{"compound": "a-InGaZnO₄ (cooling rate 3 K/ps)", "system": "Zn atom (bonded to 5 O at 1.97 to 2.13 Å), pristine structure from quench run 4", "method": "r2SCAN meta-GGA", "remark": "such values missed their lab check; a learned potential made the glass; the sign means little, as η is near 1", "⁶⁷Zn NMR quadrupolar coupling parameter C_Q [MHz]": 13.7, "electric field gradient asymmetry parameter": 1}